crystal	symmetry	theory	optical absorption per unit volume of a small spherical particle in water between 400 and 700 nm [μm²/μm³]	optical absorption per unit volume of a small spherical particle in water between 700 and 1350 nm [μm²/μm³]
ordered ScSe0.8S0.2	Immm	r2SCAN	41	8.9
HfSb2Zr2	P4/mbm	r2SCAN	15	5.0
C2Nb4Zn	Cmcm	r2SCAN	13	5.1
tetragonal Ge3Nb5	-	r2SCAN	12	4.3
AsC2GeMn4	P-6m2	r2SCAN	11	4.4
As2CuSc6	P-62m	r2SCAN	19	5.9
NbRu2Zr	P4/mmm	r2SCAN	7.8	5.4
PtSnZn	Pnma	r2SCAN	28	2.4
Ga2MnNi	P4/mmm	r2SCAN	17	7.2
Ca3Ge7Ni2	Cmmm	r2SCAN	17	4.9
Bi4CuRh3Sr2	P-4m2	r2SCAN+rVV10	26	7.4
Hf2N4Sc3	C2/m	r2SCAN	26	7.9